vdW-DF2 predicts that intermetallic Pt5Cu3 (R-3m) has a N(E) within ~0.4 eV of EF of 0.704 states/eV per atom.
r²SCAN predicts that the (001) face of scandium zirconium nitride Sc2Zr2N3 (C2/m) (d_slab = 16.3 Å) has a vacuum work function of 3.48 eV.
OFR2 gives the neutral Te_Sn defect (next to 6 Se) in AgSn2TeSe3 (R-3m) (28-atom cell, chemical potentials of the pure elements) (remark: doubtful: it includes the strain energy of another functional's geometry) an E_f of 1.32 eV.
HSE06 gives the (001) face of calcium platinum hydride CaPtH4 (Immm) (d_slab = 10.2 Å) a valence band maximum below the vacuum level of 6.82 eV.
r2SCAN+SOC predicts that the neutral Sb_Se defect (site 2 of 2) in In4SbSe3 (I4/mmm) (32-atom cell, chemical potentials of the pure elements) (remark: doubtful: it includes the strain energy of another functional's geometry) has an E_f of 0.93 eV.
PBEsol predicts that the Hf_Zr defect in intermetallic ZrPtGa (P-62c) (on 1 of 12 sublattice sites) has a substitution energy E_sub of 0.10 eV.
PBEsol gives Cr4AuGeC2 (P-6m2) a N(E) within ~0.4 eV of EF of 0.996 states/eV per atom.
TM gives the Zn_In defect (4-fold site) in calcium indium oxide CaIn5O8 (F-43m) (on 1 of 20 sublattice sites) (remark: doubtful: it includes the strain energy of another functional's geometry) a substitution energy E_sub of -0.34 eV.